Calculated properties

rhombohedral lithium tantalum oxide Li8TaO6 (space group R-3, no. 148) by PET-OMat-S (machine-learned potential) -> elastic stiffness constant C44 68.48 GPa, Poisson's ratio (Voigt–Reuss–Hill average) 0.278, v_L (polycrystal) 6.433 km/s, S-wave velocity of the polycrystalline material 3.570 km/s, elastic Debye temperature θ_D 572.2 K